BEEF-vdW run on Mg2YCu2Ge2 in R-3m, (11-20) facet, 10.5 Å thick film finished: density of states within about 0.2 eV of the Fermi level = 0.327 states/eV per atom
DFT (LDA) run on fluorite-type PtAl2 in Fm-3m finished: density of states within about 0.2 eV of the Fermi level = 0.396 states/eV per atom, mean Fermi velocity = 9.893 10⁵ m/s
DFT (LDA) run on Sc2BiO2 in I4/mmm finished: density of states within about 0.2 eV of the Fermi level = 0.119 states/eV per atom
HISS run on Pt3Pd2, (110)-oriented slab, slab thickness ca. 8 Å, Miller indices {100} referred to the underlying cubic lattice finished: density of states within about 0.2 eV of the Fermi level = 0.774 states/eV per atom
r2SCAN+rVV10 run on GeTe in P3m1 finished: density of states within about 0.2 eV of the Fermi level = 0.113 states/eV per atom
DFT (r2SCAN) run on Ti3Co2Cu, (110)-oriented slab, ~8 Å thick, outermost Co replaced by Ir finished: density of states within about 0.2 eV of the Fermi level = 0.783 states/eV per atom, spin polarisation near the Fermi level = 20.49 %, largest spin moment on one atom = 1.479 μB
DFT-PBEsol run on YMn2Si in R3m, (11-20) surface, 7.7 Å film (remark: doubtful) finished: density of states within about 0.2 eV of the Fermi level = 0.861 states/eV per atom, spin polarisation near the Fermi level = 3.46 %, largest spin moment on one atom = 2.020 μB
BEEF-vdW run on Cu2I3 in Cc, (010) surface, 18.4 Å film finished: density of states within about 0.2 eV of the Fermi level = 0.988 states/eV per atom